Simulation summary

Sb3AlGa2P2As4 [Cm, No. 8]; r2SCAN (remark: doubtful: it includes the strain energy of another functional's geometry); energy of mixing from Sb3Ga3P2As4 and Sb3Al3P2As4 in the Cm structure 2.020 meV/atom